Q: What does vdW-DF-cx give for the (100) surface plane of tetragonal In3P2As (#119) (d_slab = 4.3 Å) (remark: doubtful: it includes the strain energy of another functional's geometry)?
A: The surface energy is 0.62 J/m2.

Q: What does PET-OMat-S (machine-learned potential) give for the (10-10) surface plane of rhombohedral AlCu (#166) (d_slab = 6.3 Å)?
A: The surface energy is 1.05 J/m2.

Q: What does PET-OMat-S (machine-learned potential) give for the (11-20) surface of TiAs (P63/mmc) (7.2 Å film)?
A: The surface energy is 1.26 J/m2.

Q: What does CHGNet 0.3.0 (machine-learned potential) give for the (001) surface plane of aragonite-type strontium carbonate (d_slab = 12.6 Å)?
A: The surface energy is 0.40 J/m2.

Q: What does DFT (PBEsol) give for the (001) surface plane of baddeleyite-type hafnium dioxide (d_slab = 13.2 Å) (remark: doubtful: it includes the strain energy of another functional's geometry)?
A: The surface energy is 1.77 J/m2.

Task: estimate the DFT (PBEsol) result for the (11-20) surface plane of rhombohedral ZnGaPS (#160) (d_slab = 7.6 Å).
Answer: surface energy 0.69 J/m2

Q: What does DFT (PBEsol) give for the (010) surface of Mg2ZnO3 (Immm) (8.5 Å film)?
A: The surface energy is 0.93 J/m2.

Q: What does SevenNet-0 (machine-learned potential) give for the (110) surface plane of tetragonal Fe2CoPd (#123) (d_slab = 5.8 Å)?
A: The surface energy is 1.65 J/m2.

Task: estimate the DFT (PBE) result for the (010) surface plane of monoclinic PtPdSi2 (#11) (d_slab = 5.4 Å).
Answer: surface energy 1.34 J/m2

Task: estimate the SevenNet-0 (machine-learned potential) result for the (110) surface plane of eta-AuSn4 (#68) (d_slab = 11.5 Å).
Answer: surface energy 0.22 J/m2

Task: estimate the DFT (PBEsol) result for the (11-20) surface of InGa2AlSb4 (P3m1) (8.8 Å film).
Answer: surface energy 0.45 J/m2

Task: estimate the SevenNet-l3i5+D3(BJ) (machine-learned potential) result for the (11-20) surface plane of rhombohedral ordered Mg0.5Zn0.5O (#166) (d_slab = 4.6 Å).
Answer: surface energy 2.22 J/m2

Q: What does PBE+D3(BJ) give for the (11-20) surface plane of trigonal lithium indium ditelluride (#156) (d_slab = 6.8 Å) (remark: doubtful: it includes the strain energy of another functional's geometry)?
A: The surface energy is 0.39 J/m2.

Task: estimate the DFT (PBEsol) result for the (100) surface of PdPb2Sn2 (P2/c) (12.0 Å film) (remark: doubtful: it includes the strain energy of another functional's geometry).
Answer: surface energy 0.34 J/m2

Task: estimate the DFT (PBE) result for the (010) surface plane of orthorhombic ordered Sn0.5Ge0.5O2 (#65) (d_slab = 13.1 Å) (remark: doubtful: it includes the strain energy of another functional's geometry).
Answer: surface energy 0.88 J/m2

Task: estimate the DFT (LDA) result for the (001) surface plane of SC16 gallium monoarsenide (#205) (d_slab = 7.1 Å) (remark: doubtful: it includes the strain energy of another functional's geometry).
Answer: surface energy 0.53 J/m2
Experimentally, GaAs (F-43m) has a surface energy of 0.76 J/m² ((110) face, fracture surface energy).

Q: What does PBEsol+D3(BJ) give for the (010) surface plane of orthorhombic Na3AlGeSe (#46) (d_slab = 13.8 Å) (remark: doubtful: it includes the strain energy of another functional's geometry)?
A: The surface energy is 0.51 J/m2.

Task: estimate the DFT (r2SCAN) result for the (11-20) surface plane of WC-type niobium(III) nitride (#187) (d_slab = 10.4 Å).
Answer: surface energy 3.18 J/m2

Task: estimate the DFT (r2SCAN) result for the (100) surface plane of tetragonal LuZrSb (#139) (d_slab = 6.4 Å) (remark: doubtful: it includes the strain energy of another functional's geometry).
Answer: surface energy 1.38 J/m2

Task: estimate the PET-OMat-S (machine-learned potential) result for the (001) surface plane of monoclinic PdNi2 (#15) (d_slab = 6.3 Å).
Answer: surface energy 1.66 J/m2

Task: estimate the PET-MAD-S 1.6 (machine-learned potential) result for the (010) surface plane of monoclinic calcium metavanadate (#12) (d_slab = 3.7 Å).
Answer: surface energy 0.44 J/m2

Q: What does MACE-MPA-0 (machine-learned potential) give for the (0001) surface plane of hexagonal Cu3Sn (#194) (d_slab = 8.6 Å)?
A: The surface energy is 0.84 J/m2.

Task: estimate the DFT (PBEsol) result for the (110) surface plane of cubic Li3Au (#225) (d_slab = 11.0 Å).
Answer: surface energy 0.73 J/m2

Q: What does DFT (PBE) give for the (11-20) surface plane of trigonal Al3As2Sb (#156) (d_slab = 8.3 Å) (remark: doubtful: it includes the strain energy of another functional's geometry)?
A: The surface energy is 0.59 J/m2.

Task: estimate the LAK result for the (010) surface plane of orthorhombic Ga2AlAsSb2 (#44) (d_slab = 8.5 Å) (remark: doubtful: it includes the strain energy of another functional's geometry).
Answer: surface energy 0.59 J/m2

Task: estimate the DFT (r2SCAN) result for the (0001) surface of alpha-quartz SiO2 (P3121) (7.3 Å film) (remark: doubtful: it includes the strain energy of another functional's geometry).
Answer: surface energy 2.58 J/m2
Experimentally, SiO2 (quartz, P3121) has a mean surface energy of 0.78 J/m² (powder).

Task: estimate the PET-OMAD-S (machine-learned potential) result for the (10-10) surface plane of trigonal lutetium(III) fluoride (#164) (d_slab = 10.1 Å).
Answer: surface energy 0.34 J/m2

Task: estimate the MACE-MPA-0 (machine-learned potential) result for the (010) surface plane of marcasite iron ditelluride (#58) (d_slab = 9.4 Å).
Answer: surface energy 0.54 J/m2

Q: What does DFT (PBE) give for the (001) surface plane of CrB-type strontium monosilicide (d_slab = 8.1 Å)?
A: The surface energy is 0.66 J/m2.

Task: estimate the DFT (LDA) result for the (10-10) surface plane of trigonal Pb3SeTe2 (#164) (d_slab = 7.9 Å) (remark: doubtful: it includes the strain energy of another functional's geometry).
Answer: surface energy 0.47 J/m2

Q: What does PW91 give for the (100) surface plane of tetragonal MgAg3 (#139) (d_slab = 8.1 Å) (remark: doubtful: it includes the strain energy of another functional's geometry)?
A: The surface energy is 0.87 J/m2.

Task: estimate the PBEsol+D3 result for the (11-20) surface plane of CuPt-ordered In0.5Ga0.5As (#160) (d_slab = 6.2 Å) (remark: doubtful: it includes the strain energy of another functional's geometry).
Answer: surface energy 0.80 J/m2